First-principles data

HSE12 gives cubic BeHg3S4 in P-43m a conduction-band effective mass of 0.15 m_0.
r2SCAN+D3(BJ) gives orthorhombic SrSeS in Cmcm (remark: doubtful: two programs disagree under rev-vdW-DF2) a conduction-band effective mass of 0.56 m_0.